DFT results

TaNi2Pt8 [C2/m] was studied in r²SCAN, where its log moment slope with log volume equals 2.02 and its hydrostatic bulk modulus equals 240 GPa.
ZrNiIrAl [F$\bar{4}$3m, #216] was studied in r²SCAN, where its nearest neighbours (Ni–Al) equals 2.70 Å, its nearest neighbours (Zr–Ir) equals 2.70 Å and its nearest neighbours (Zr–Ni) equals 2.70 Å.
Within r2SCAN+rVV10, KNa$_4$GeAs$_3$ [Pnma, #62] is found to have a formation energy of -0.54 eV per atom.
K2BaNb2O7 [I4/mmm] was studied in r2SCAN + SOC, where its valence spin splitting equals 0.00 meV, its valence spin splitting coefficient α equals 0.00 eV Å, its conduction spin splitting equals 0.00 meV and its conduction spin splitting coefficient α equals 0.00 eV Å.
Within r2SCAN+rVV10, Y$_8$GaGe$_3$Se$_4$ [R$\bar{3}$m, #166] is found to have a quadrupole coupling size (Ge) of 20.3 MHz and a highest NQR line (Ge) of 3.36 MHz.
CsAsO$_3$ [P2$_1$/c, #14] was studied in r2SCAN shifted to the HSE06 gap, where its refractive index at 589 nm (along b) equals 1.64, its refractive index at 589 nm (at 53° from a) equals 1.66 and its refractive index at 589 nm (at 30° from c) equals 1.67.
TiS$_2$I$_2$ [C2/m, #12] was studied in HSE06, where its calculated band gap equals 1.60 eV.
Within r2SCAN+rVV10, Na3Mn4Te6 [C2/m] is found to have an elastic constant (C44) of 12.0 GPa, an elastic constant (C55) of 14.0 GPa, an elastic constant (C66) of 8.1 GPa, an elastic constant (C15) of 3.5 GPa, an elastic constant (C25) of -3.9 GPa and an elastic constant (C35) of -0.7 GPa.
Within r²SCAN, WMnRuAl [F-43m] is found to have an absorption of a small sphere in water (400 to 700 nm) of 4.7 μm²/μm³ and an absorption of a small sphere in water (700 to 1350 nm) of 0.77 μm²/μm³.
Sn$_5$TeSe$_5$ [C2/m, #12] was studied in r2SCAN+rVV10, where its mean interband ε2 from 800 to 2500 nm equals 15.
ErAl2Ge2 [P-3m1] was studied in r²SCAN, where its width of hyperbolic range equals 0.55 eV and its mean interband ε2 from 800 to 2500 nm equals 16.
Within r2SCAN+rVV10 shifted to the HSE06 gap, BaAmCl$_6$ [R$\bar{3}$, #148] is found to have a refractive index at long wavelengths of 1.88, an electronic permittivity of 3.52, a refractive index at 589 nm of 2.06, a birefringence at long wavelengths of 0.029, a birefringence at 589 nm of 0.062 and an onset of direct absorption at 1 per μm of 2.18 eV.
Sc2ZrSnC [P4/mmm] was studied in r²SCAN, where its interband ε2 (0.5 eV) equals 4.6, its interband ε2 (0.75 eV) equals 3.4, its interband ε2 (1 eV) equals 12, its interband ε2 (1.25 eV) equals 18, its interband ε2 (1.5 eV) equals 18 and its interband ε2 (2 eV) equals 16.
Within r²SCAN, Ti$_5$InSb$_2$ [I4/mcm, #140] is found to have a resistivity times mean free path along worst axis of 61.5 ×10⁻¹⁶ Ω m².
Within r²SCAN, YCu$_2$GeSi [I4mm, #107] is found to have a mean Bader basin volume (Y) of 15.2 Å³, a mean Bader basin volume (Cu) of 14.1 Å³, a mean Bader basin volume (Ge) of 19.9 Å³ and a mean Bader basin volume (Si) of 17.2 Å³.
Within r2SCAN+rVV10, InIr$_2$Te$_3$ [P$\bar{3}$m1, #164] is found to have an absorption of a small sphere in water (400 to 700 nm) of 14 μm²/μm³ and an absorption of a small sphere in water (700 to 1350 nm) of 6.8 μm²/μm³.
Tl$_2$BaS$_2$ [R$\bar{3}$m, #166] was studied in r2SCAN+rVV10, where its hole mass (in the ab plane) equals 0.50 m_e and its hole mass (along c) equals 0.33 m_e.
Sc$_2$Rh$_2$Zn [Immm, #71] was studied in r²SCAN, where its states at the Fermi level equals 0.52 per eV per atom.
C14 Ta$_2$Ni$_3$Si was studied in r²SCAN, where its plasma frequency equals 3.34 eV, its rms Fermi velocity equals 3.06 ×10⁵ m/s, its resistivity times mean free path equals 14.5 ×10⁻¹⁶ Ω m², its lowest plasma frequency equals 2.81 eV, its highest plasma frequency equals 4.20 eV and its resistivity times mean free path along best axis equals 9.51 ×10⁻¹⁶ Ω m².
CaAlGe [P$\bar{6}$m2, #187] was studied in r²SCAN, where its states at the Fermi level equals 0.24 per eV per atom.
Mg$_2$Pd$_3$Zn [P4/mmm, #123] was studied in r²SCAN, where its nearest neighbours (Pd–Zn) equals 2.63 Å and its nearest neighbours (Mg–Pd) equals 2.74 Å.
Y$_3$Ni$_2$Ge$_3$ [Cmcm, #63] was studied in r²SCAN, where its formation energy equals -0.88 eV per atom.
KCaSbCl$_6$ [P312, #149] was studied in HSE06, where its calculated band gap equals 4.37 eV.
Ca3Pt [Pnma] was studied in r²SCAN, where its permittivity at 633 nm (ε1) equals -7.7 and its permittivity at 633 nm (ε2) equals 9.8.